Computed values

We ran r2SCAN+rVV10 on Sn8Ba13Si6P22 (I-42m) and found that its in-plane electron effective mass m*_ab is 0.97 m_e and its effective mass of electrons along the crystallographic c axis is 0.69 m_e. When KNiGa2(PO4)3·2H2O (C2/c) is calculated with r2SCAN+U, the m_e* at 4° from [10−1] is 37 m_e. When VHfMg2O6 (P1) is calculated with r2SCAN+U, the m_e* at 13° from [1−11] is 3.3 m_e, the m_e* at 13° from [11−1] is 6.1 m_e and the m_e* at 14° from [1−1−1] is 19 m_e. When C13H8BrI2NO (P-1) is calculated with r2SCAN+rVV10, the effective mass m_n* for electrons 2° away from the a axis is 3.5 m_e, the m_e* at 14° from [01−1] is 30 m_e and the m_e* at 8° from [111] is 45 m_e.